First-principles data

tetragonal Fe1 Mn1 Sn4 [No. 125] by r2SCAN → E_form 0.07 eV per atom
Sr2La2O5 [P21/m] by r2SCAN → E_form -3.31 eV per atom
alpha-Bi2O3 by r2SCAN → E_form -1.28 eV per atom [measured: formation enthalpy -573.9 kJ/mol]
monoclinic Ga1 Nb1 O6 Ru1 [No. 13] by r2SCAN → E_form -2.08 eV per atom